DFT results

Ta-Pd compound TaPd (space group No. 129), In incorporated on the Pd sublattice, 1 in 16 | DFT-r2SCAN | lattice constant a: 3.300 Å | lattice constant c: 6.089 Å | mean distance from the doped site to its 14 nearest neighbours: 2.986 Å | change in volume per atom: 1.115 %